Computed values

Experimentally, FePt (L1_0, P4/mmm) has a saturation moment per atom of 1.7 μB (approximate value, magnetometry). Within r²SCAN, orthorhombic FePt (Imma) is found to have a total magnetic moment per atom of 1.77 μB per atom.
trigonal K4MgTi4Te9 (P3m1) was studied in r²SCAN (remark: the magnetic order is undecided), where its largest atomic magnetic moment equals 0.97 μB, its saturation magnetization equals 0.08 T and its E(lowest non-FM order) − E(FM) equals 0.0 meV per magnetic atom.
Within r²SCAN, the tetragonal Nb2Mn (114) surface (I4/mmm) (no spin) is found to have an electron work function of 3.83 eV.
Within r²SCAN, tetragonal Ta3W (P4/mmm) is found to have a bulk elastic modulus of 224 GPa.